First-principles data

We ran r²SCAN on Ga2Fe8Si (C2/m) and found that its volume per atom is 12.1 Å³/atom. We ran r²SCAN on Nb2NaO4 (Pbcm) and found that its calculated density is 5.02 g/cc, its decomposition energy ΔEd (compound minus competing phases) is 74 meV atom⁻¹, its E_coh is 6.18 eV atom⁻¹ and its density of states at the Fermi level is 0.11 per eV per atom.